Simulation summary

| Crystal | Symmetry | System | Method | Remark | Result |
|---|---|---|---|---|---|
| Nb<sub>5</sub>Ir<sub>4</sub>Pd | P4/mmm | (110) slab, 4.0 Å film | DFT-r2SCAN | - | DOS within ~0.2 eV of E<sub>F</sub> 1.034 states/eV per atom |
| NbSiSb | P4/nmm | (100) slab, 9.1 Å film | AM05 | - | DOS within ~0.2 eV of E<sub>F</sub> 0.558 states/eV per atom |
| Nb<sub>5</sub>Te | Cmmm | (010) slab, 6.9 Å film | DFT-HSE06 | - | DOS within ~0.2 eV of E<sub>F</sub> 0.631 states/eV per atom |
| Ni<sub>2</sub>H | P-3m1 | - | DFT-HSE06 | - | DOS within ~0.2 eV of E<sub>F</sub> 0.356 states/eV per atom; electron spin polarization in an energy window around E<sub>F</sub> -57.02 %; max. atomic spin moment m<sub>s</sub> 0.804 μ_B |
| ordered Cd<sub>0.8</sub>Hg<sub>0.2</sub>O | C2/m | - | r2SCAN+D3(BJ) | - | DOS within ~0.2 eV of E<sub>F</sub> 0.251 states/eV per atom |
| NiAl<sub>2</sub> | C2/m | (100) slab, 12.8 Å film | DFT-PBEsol | doubtful | DOS within ~0.2 eV of E<sub>F</sub> 0.549 states/eV per atom |
| ordered Ta<sub>0.5</sub>Nb<sub>0.5</sub>Mo | Cmm2 | - | DFT-r2SCAN | - | DOS within ~0.2 eV of E<sub>F</sub> 0.677 states/eV per atom; average Fermi velocity 5.963 10⁵ m/s |
| Sc<sub>4</sub>Ge<sub>2</sub>O | I4/mmm | (100) slab, 6.2 Å film | r2SCAN+rVV10 | - | DOS within ~0.2 eV of E<sub>F</sub> 0.901 states/eV per atom |
| SrPd<sub>2</sub>ZnAl | I-4m2 | (100) slab, 8.3 Å film | r2SCAN+D3(BJ)-ATM | - | DOS within ~0.2 eV of E<sub>F</sub> 0.469 states/eV per atom |
| LaRhPdP<sub>2</sub> | P4/nmm | (100) slab, 4.2 Å film | r2SCAN+SOC | - | DOS within ~0.2 eV of E<sub>F</sub> 0.800 states/eV per atom |
| TiNb4 | C2/m | (110) surface, 13.0 Å film | DFT-r2SCAN | - | DOS within ~0.2 eV of E<sub>F</sub> 1.382 states/eV per atom |
| ordered Mg<sub>0.8</sub>Zn<sub>0.2</sub>Ag | P4/mmm | - | vdW-DF-cx | - | DOS within ~0.2 eV of E<sub>F</sub> 0.258 states/eV per atom |
| Ba<sub>2</sub>PtCu | R3m | (11-20) slab, 8.9 Å film | DFT (LDA) | - | DOS within ~0.2 eV of E<sub>F</sub> 0.845 states/eV per atom |
| NbAu<sub>4</sub> | - | (0001) surface slab, about 12 Å thick ({111} on the underlying cubic axes), with Ni for the outermost Au | MGGAC | - | DOS within ~0.2 eV of E<sub>F</sub> 0.893 states/eV per atom; electron spin polarization in an energy window around E<sub>F</sub> -42.12 %; max. atomic spin moment m<sub>s</sub> 1.023 μ_B |
| NbWS<sub>2</sub>Se<sub>2</sub> | C2/m | nanosheet, 2 layers | mTASK | - | DOS within ~0.2 eV of E<sub>F</sub> 0.402 states/eV per atom |
| Ti<sub>5</sub>RhPd<sub>4</sub> | P4/mmm | (110) slab, 8.0 Å film | DFT-PBEsol | - | DOS within ~0.2 eV of E<sub>F</sub> 1.450 states/eV per atom |